DFT results

crystal	space group	theory	volume [Å³ per atom]
Nb<sub>2</sub>Co<sub>3</sub>Ir<sub>3</sub>	Pm	r²SCAN	13.7
LaNiRhSnAs	P4/nmm	r²SCAN	19.3
Na3In2(PO4)3	C2/c	r²SCAN	12.0
Zr<sub>2</sub>Pd<sub>2</sub>Ag	P4/mbm	r²SCAN	18.8
Sc<sub>4</sub>CuAg<sub>2</sub>Al	R-3m	r²SCAN	19.1
Sc5TiAl3	P63/mcm	r²SCAN	20.6
VFe<sub>4</sub>Pt<sub>5</sub>	P4/mmm	r²SCAN	13.9
ordered LiTe<sub>0.5</sub>S<sub>1.5</sub>	P2<sub>1</sub>/c	r²SCAN	20.6
ordered LaIn<sub>0.75</sub>Ga<sub>0.25</sub>	Pmm2	r²SCAN	32.0
MnIn<sub>2</sub>IO<sub>8</sub>	Cmmm	r²SCAN	12.0
Hf<sub>3</sub>NiIr<sub>2</sub>Zn<sub>2</sub>Al	Amm2	r²SCAN	16.2
SrIrF<sub>5</sub>	C2/c	r²SCAN	16.7
YSc<sub>2</sub>Pd<sub>4</sub>Zn	R-3m	r²SCAN	18.0
MgGa<sub>2</sub>Te<sub>4</sub>	P-42m	r2SCAN+rVV10	31.8
Sr<sub>4</sub>Pd<sub>3</sub>Pt	Pmm2	r²SCAN	26.9
ordered RuGa<sub>0.5</sub>Al<sub>0.5</sub>	Fm-3m	r²SCAN	13.4
Pa<sub>8</sub>ZrS<sub>17</sub>	C2/m	r²SCAN	22.9
Ba4CaTi5O15	P4/mmm	r²SCAN	12.5
NaTlNpCl6	P-31c	r2SCAN+U	32.7
Zr<sub>2</sub>FeSi<sub>2</sub>	Immm	r²SCAN	16.3
Cd<sub>2</sub>(SeO<sub>4</sub>)(OH)<sub>2</sub>	C2/c	r²SCAN	12.5
Cs<sub>3</sub>Te<sub>2</sub>OF<sub>10</sub>	I4/mmm	r²SCAN	22.3
YPt<sub>3</sub>Ga<sub>3</sub>	R-3	r²SCAN	17.7
MoFeRuZn	F-43m	r²SCAN	13.6
RbEu<sub>2</sub>Br<sub>5</sub>	I4/mcm	r2SCAN+rVV10	31.3
La<sub>5</sub>Rh<sub>2</sub>Pd<sub>2</sub>	Cmce	r²SCAN	26.0
Ir<sub>2</sub>ZnSn<sub>2</sub>	P-3m1	r²SCAN	18.1
Nb<sub>2</sub>CoIr<sub>5</sub>	Amm2	r²SCAN	14.5
PaFeH6	R-3m	r²SCAN	7.3
CaIr<sub>2</sub>GaP	P4/nmm	r²SCAN	16.7
Ti<sub>3</sub>InN	Cmcm	r²SCAN	15.0
Cs<sub>2</sub>GaF<sub>5</sub>	P4/mmm	r²SCAN	21.6